Within HSE06, MnP4 [Cc, monoclinic] is found to have a theoretical lowest direct bandgap of 1.75 eV. Measurements on MnP4 (monoclinic 8-layer (8L), C2/c) find a band gap of 0.28 eV (single crystal, thermal gap, twice the resistivity activation energy, resistivity vs temperature).
Ta8MnLi7O24 [C2/m, monoclinic] was studied in HSE06, where its theoretical lowest direct bandgap equals 0.68 eV.
Within HSE06, CdCuAgSiTe4 [I-4, tetragonal] is found to have a theoretical lowest direct bandgap of 1.16 eV.
Al2Si2O7 [C2/c, monoclinic] was studied in r2SCAN+rVV10, where its theoretical lowest direct bandgap equals 6.06 eV.